First-principles data

compound & symmetry & case & theory & remark & result \\
\hline
monoclinic Y$_4$CSeS$_2$ & P2/m, monoclinic & point defect P$_\text{Se}$, 16.7% P substitution & r2SCAN meta-GGA & - & density of states within about 0.4 eV of the Fermi energy 0.271 states/eV per atom \\
BaIr2In9 & P6/mmm & Sn substituting for In (10-fold site), 1 in 18 & mBEEF & - & density of states within about 0.4 eV of the Fermi energy 0.269 states/eV per atom \\
Zr6MnSi2 & P31m & neutral Mn interstitial, 27-atom cell & r2SCAN meta-GGA & - & density of states within about 0.4 eV of the Fermi energy 0.837 states/eV per atom \\
1T-vanadium disulfide & P-3m1, trigonal & - & DFT-LDA & - & density of states within about 0.4 eV of the Fermi energy 0.668 states/eV per atom; spin polarization around the Fermi energy 1.92 %; largest atomic spin magnetic moment 0.241 μB \\
trigonal HfTiGe & P31m, trigonal & point defect V$_\text{Ti}^{×}$, 27-atom simulation cell & HSE06 hybrid DFT & - & density of states within about 0.4 eV of the Fermi energy 0.522 states/eV per atom \\
hexagonal Mn$_7$AsP$_3$ & P-6m2, hexagonal & - & DFT (PBEsol) & - & density of states within about 0.4 eV of the Fermi energy 0.907 states/eV per atom; spin polarization around the Fermi energy 2.92 %; largest atomic spin magnetic moment 3.418 μB; energy relative to the composition-weighted average of Mn$_7$P$_4$ and Mn$_7$As$_4$ in their P-6m2 forms 54.72 meV per atom \\
hexagonal molybdenum mononitride (MoN) & P6$_3$/mmc, hexagonal & - & r2SCAN meta-GGA & - & density of states within about 0.4 eV of the Fermi energy 0.390 states/eV per atom \\
A15 Ta$_3$Au & - & point defect Hf$_\text{Ta}$, 1 out of 24 & DFT (PBEsol) & doubtful: the average over energy may be far from the value at the Fermi level itself, and can even change the other way & density of states within about 0.4 eV of the Fermi energy 1.082 states/eV per atom \\
tetragonal FePd$_6$In & P4/mmm, tetragonal & point defect Cd$_\text{In}$, 1 out of 4 & DFT (PBEsol) & - & density of states within about 0.4 eV of the Fermi energy 0.807 states/eV per atom; spin polarization around the Fermi energy -14.30 %; net magnetic moment of the simulation cell (spin only) 16.78 μB; largest atomic spin magnetic moment 3.283 μB \\
MgScZn3 & P21/m & neutral Sc vacancy, 40-atom cell & HSEsol & - & density of states within about 0.4 eV of the Fermi energy 0.396 states/eV per atom \\
LaIrSiN & P4/nmm & Bi substituting for Ir, 1 in 8 & rev-vdW-DF2 & - & density of states within about 0.4 eV of the Fermi energy 0.342 states/eV per atom \\
trigonal Y$_2$ZnGa$_3$ & P3m1, trigonal & point defect V$_\text{Ga}^{×}$ (site 1 of 3), 24-atom simulation cell & r2SCAN meta-GGA & - & density of states within about 0.4 eV of the Fermi energy 0.454 states/eV per atom \\
hexagonal TaW$_4$N$_5$ & P-6m2, hexagonal & - & HISS & - & density of states within about 0.4 eV of the Fermi energy 0.369 states/eV per atom \\
tetragonal La$_2$AuSb$_4$ & P-4m2, tetragonal & point defect Sn$_\text{Sb}$ (site 2 of 3), 6.25% Sn substitution & HSE06 hybrid DFT & - & density of states within about 0.4 eV of the Fermi energy 0.320 states/eV per atom \\
Hf3Zr4TaN8 & R-3m & Pb substituting for Zr (site 1 of 2), 1 in 8 & WC & - & density of states within about 0.4 eV of the Fermi energy 0.341 states/eV per atom \\
CrFeCo2 & P4/mmm & - & r2SCAN meta-GGA & doubtful & density of states within about 0.4 eV of the Fermi energy 0.617 states/eV per atom; spin polarization around the Fermi energy -85.91 %; largest atomic spin magnetic moment 3.136 μB \\
tetragonal NbVRu$_2$ & P4/mmm, tetragonal & point defect Ru$_\text{V}^{×}$, 32-atom simulation cell & r2SCAN meta-GGA & - & density of states within about 0.4 eV of the Fermi energy 0.935 states/eV per atom \\
Fe3Al & Fm-3m & Mg substituting for Al, 1 in 8 & DFT (PBEsol) & - & density of states within about 0.4 eV of the Fermi energy 1.059 states/eV per atom; spin polarization around the Fermi energy -22.78 %; net magnetic moment of the simulation cell (spin only) 46.92 μB; largest atomic spin magnetic moment 2.302 μB \\
MgSc2Ge2 & P4/mbm & - & DFT-LDA & - & density of states within about 0.4 eV of the Fermi energy 0.381 states/eV per atom \\
B11 TiAg & - & point defect In$_\text{Ti}$, 1 out of 16 & DFT (PBEsol) & - & density of states within about 0.4 eV of the Fermi energy 0.600 states/eV per atom \\
hexagonal SrRh$_6$GeAs$_3$ & P-6m2, hexagonal & point defect Sb$_\text{As}$, 1 out of 9 & DFT (PBEsol) & - & density of states within about 0.4 eV of the Fermi energy 0.460 states/eV per atom \\
tetragonal MnPtCu$_2$ & P4/mmm, tetragonal & - & r2SCAN meta-GGA & - & density of states within about 0.4 eV of the Fermi energy 0.258 states/eV per atom; spin polarization around the Fermi energy -13.25 %; largest atomic spin magnetic moment 4.171 μB \\
CaZn2Sn2 & P4/nmm & neutral Zn-on-Sn antisite (4-fold site), 30-atom cell & DFT-LDA & - & density of states within about 0.4 eV of the Fermi energy 0.251 states/eV per atom \\
Pd5Ag2Au2Sn3 & Imm2 & - & HSE06 hybrid DFT & - & density of states within about 0.4 eV of the Fermi energy 0.302 states/eV per atom \\